r2SCAN meta-GGA run on Mo2Co (I4/mcm) finished: mean Bader charge (Mo) = 0.37 e, mean Bader charge (Co) = -0.74 e
r2SCAN meta-GGA run on Cu3AsO4 (I-42m) finished: reflectance (450 nm) = 12 %, reflectance (550 nm) = 17 %, reflectance (633 nm) = 18 %, reflectance (650 nm) = 18 %
r2SCAN+rVV10 run on NaTl3Be2Cl8 (sodium thallium beryllium chloride) (P-3m1) finished: mean Bader charge (Na) = 0.88 e, mean Bader charge (Tl) = 0.79 e, mean Bader charge (Be) = 1.73 e, mean Bader charge (Cl) = -0.84 e
HSE06 hybrid DFT run on BaAgPdF6 (barium silver palladium fluoride) (P1) finished: sizes of the largest moments within atomic spheres (Pd) = 0.61 μB, sizes of the largest moments within atomic spheres (F) = 0.12 μB
r2SCAN+U run on Tl2PbPu3O12 (thallium lead plutonium oxide) (P-1) finished: energy above hull = 215 meV/atom, density = 8.41 g/cm³
r2SCAN meta-GGA run on La-Ag-Zn compound La3Ag4Zn2 (C2/m) finished: plasma frequency = 3.82 eV, rms Fermi velocity = 4.35 ×10⁵ m/s, resistivity times mean free path = 16.5 ×10⁻¹⁶ Ω m², lowest plasma frequency = 3.15 eV, highest plasma frequency = 4.23 eV, resistivity times mean free path along best axis = 13.9 ×10⁻¹⁶ Ω m²
r2SCAN meta-GGA run on Zr-Ti-Zn-Ga compound ZrTiZnGa (I-4m2) finished: magnetic moment = 0.00 μB per atom
r2SCAN meta-GGA run on Na2NiRh2Se6 (sodium nickel rhodium selenide) (C2/m) finished: volume = 21.6 Å³ per atom
r2SCAN meta-GGA run on CaAg3Zn2 (Cmcm) finished: unscreened plasma energy of free electrons = 5.33 eV, least unscreened plasma energy over polarisations = 3.85 eV, lowest plasmon = 8.81 eV, plasmonic quality −ε1/ε2 at 633 nm = 1.0, sunlight absorbed by an opaque piece = 26 %, daylight through a 10 nm film = 30 %
r2SCAN meta-GGA run on Y-Ag-Zn compound Y2AgZn5 (Cmcm) finished: resistivity times mean free path along worst axis = 34.0 ×10⁻¹⁶ Ω m²
HSE06 hybrid DFT run on Na3Mg2OsO6 (sodium magnesium osmium oxide) (C2/m) finished: calculated least direct gap = 2.92 eV
r2SCAN meta-GGA run on La3Cu8Zn (P3m1) finished: absorption of a small sphere in water (400 to 700 nm) = 18 μm²/μm³, absorption of a small sphere in water (700 to 1350 nm) = 4.1 μm²/μm³